{"compound": "ZrWGe2Si2", "space_group": "P4mm", "method": "DFT (PBEsol)", "electron-phonon resistivity at 300 K [μΩ·cm]": 24.2}
{"compound": "hexagonal TaNi3", "space_group": "P6_3/mmc", "method": "DFT (PBEsol)", "electron-phonon resistivity at 300 K [μΩ·cm]": 29.4}
{"compound": "MgSc2B6", "space_group": "P6/mmm", "method": "DFT (PBEsol)", "electron-phonon resistivity at 300 K [μΩ·cm]": 14.5}
{"compound": "monoclinic Ru3Cu2Al5", "space_group": "P2/m", "method": "r2SCAN meta-GGA", "electron-phonon resistivity at 300 K [μΩ·cm]": 11.7}
{"compound": "rhombohedral BaRh2Zn", "space_group": "R-3m", "method": "DFT (PBEsol)", "remark": "doubtful", "electron-phonon resistivity at 300 K [μΩ·cm]": 53.8}
{"compound": "tetragonal ordered Ta0.625Nb0.375", "space_group": "P4/mmm", "method": "DFT (PBEsol)", "electron-phonon resistivity at 300 K [μΩ·cm]": 15.9}
{"compound": "trigonal RuIr2", "space_group": "P-3m1", "method": "DFT (PBEsol)", "electron-phonon resistivity at 300 K [μΩ·cm]": 6.5}
{"compound": "trigonal ZrNbCSi", "space_group": "P-3m1", "system": "on the lattice of ZrNbCGe", "method": "DFT (PBEsol)", "electron-phonon resistivity at 300 K [μΩ·cm]": 25.5}
{"compound": "tetragonal CaAuZn2Sn", "space_group": "I4mm", "method": "DFT (PBEsol)", "electron-phonon resistivity at 300 K [μΩ·cm]": 18.7}
{"compound": "rhombohedral BaSrPdGa", "space_group": "R3m", "method": "r2SCAN meta-GGA", "electron-phonon resistivity at 300 K [μΩ·cm]": 84.0}
{"compound": "orthorhombic Sc2AgZn", "space_group": "Cmcm", "method": "DFT (PBEsol)", "electron-phonon resistivity at 300 K [μΩ·cm]": 38.4}
{"compound": "hexagonal Au3Pd2In", "space_group": "P-6m2", "system": "on the lattice of Au3Ag2In", "method": "DFT (PBEsol)", "electron-phonon resistivity at 300 K [μΩ·cm]": 8.4}
{"compound": "orthorhombic Sc2PdCuAl4", "space_group": "Amm2", "method": "DFT (PBEsol)", "electron-phonon resistivity at 300 K [μΩ·cm]": 25.1}
{"compound": "orthorhombic TaVSi", "space_group": "Imma", "method": "DFT (PBEsol)", "electron-phonon resistivity at 300 K [μΩ·cm]": 39.9}
{"compound": "trigonal BaSi2", "space_group": "P-3m1", "system": "+1.5% biaxial strain in the (0001) plane", "method": "r2SCAN meta-GGA", "electron-phonon resistivity at 300 K [μΩ·cm]": 34.5}
{"compound": "NbPd6Zn", "space_group": "P4/mmm", "method": "r2SCAN meta-GGA", "electron-phonon resistivity at 300 K [μΩ·cm]": 18.3}
{"compound": "NbNi6Si", "space_group": "P-6m2", "system": "on the lattice of NbNi6Ga", "method": "r2SCAN meta-GGA", "electron-phonon resistivity at 300 K [μΩ·cm]": 20.9}
{"compound": "cubic TiZrMoIr", "space_group": "F-43m", "system": "on the lattice of TiTaMoIr", "method": "DFT (PBEsol)", "electron-phonon resistivity at 300 K [μΩ·cm]": 22.7}
{"compound": "trigonal Rh2In2Sn", "space_group": "P-3m1", "method": "r2SCAN meta-GGA", "electron-phonon resistivity at 300 K [μΩ·cm]": 11.1}
{"compound": "rhombohedral V2AlC", "space_group": "R3m", "method": "r2SCAN meta-GGA", "electron-phonon resistivity at 300 K [μΩ·cm]": 19.3, "measured": "V2AlC (MAX phase): resistivity = 25 μΩ cm (300 K, residual resistivity ratio 7.1)"}
{"compound": "hexagonal ordered CaZnSi0.5Ge0.5", "space_group": "P-6m2", "method": "DFT (PBEsol)", "remark": "doubtful", "electron-phonon resistivity at 300 K [μΩ·cm]": 76.1}
{"compound": "rhombohedral Ba2PdGe", "space_group": "R3m", "method": "DFT (PBEsol)", "electron-phonon resistivity at 300 K [μΩ·cm]": 61.5}
{"compound": "tetragonal SrPdSn3", "space_group": "I4mm", "method": "DFT (PBEsol)", "electron-phonon resistivity at 300 K [μΩ·cm]": 22.5}
{"compound": "tetragonal Sc2AuO2", "space_group": "I4/mmm", "method": "DFT (PBEsol)", "electron-phonon resistivity at 300 K [μΩ·cm]": 25.3}
{"compound": "tetragonal YSc3Pd4", "space_group": "P4/mmm", "method": "DFT (PBEsol)", "electron-phonon resistivity at 300 K [μΩ·cm]": 14.8}
{"compound": "TaGe2", "space_group": "P4/nmm", "method": "r2SCAN meta-GGA", "electron-phonon resistivity at 300 K [μΩ·cm]": 27.6, "measured": "TaGe2 (CrSi2 type, P6222): resistivity = 35 μΩ cm (298 K)"}
{"compound": "BaSrSnGe", "space_group": "Amm2", "method": "DFT (PBEsol)", "electron-phonon resistivity at 300 K [μΩ·cm]": 50.8}
{"compound": "tetragonal WCoCuAl", "space_group": "P4mm", "method": "r2SCAN meta-GGA", "electron-phonon resistivity at 300 K [μΩ·cm]": 14.7}
{"compound": "rhombohedral Ti3NbCN3", "space_group": "R3m", "method": "r2SCAN meta-GGA", "electron-phonon resistivity at 300 K [μΩ·cm]": 27.9}
{"compound": "tetragonal ordered Zr0.25Hf0.75N", "space_group": "I4/mmm", "method": "DFT (PBEsol)", "electron-phonon resistivity at 300 K [μΩ·cm]": 11.8}
{"compound": "cubic Cu7Ge", "space_group": "Fm-3m", "system": "+2.25% shear strain between [110] and [001]", "method": "DFT (PBEsol)", "electron-phonon resistivity at 300 K [μΩ·cm]": 6.0}
{"compound": "hexagonal Ir5In", "space_group": "P-62m", "method": "r2SCAN meta-GGA", "electron-phonon resistivity at 300 K [μΩ·cm]": 31.7}